{"formula": "monoclinic Be₂CdZnTe₂Se₂", "sg": "No. 8", "xc": "PET-OMat-S (machine-learned potential)", "formation energy per atom [eV per atom]": -0.52}
{"formula": "NaCl-type scandium monosulfide(110)", "case": "thickness t = 14.6 Å", "xc": "BLYP", "DOS near EF (about ±0.2 eV) [states/eV per atom]": 0.675}
{"formula": "orthorhombic ordered Cd₀.₅Zn₀.₅O", "sg": "No. 65", "xc": "r2SCAN", "formation energy per atom [eV per atom]": -1.36}
{"formula": "orthorhombic titanium monosilicide(010)", "sg": "No. 65", "case": "thickness t = 8.2 Å", "xc": "PBE", "remark": "doubtful: it includes the strain energy of another functional's geometry", "γ_surf [J/m^2]": 1.15}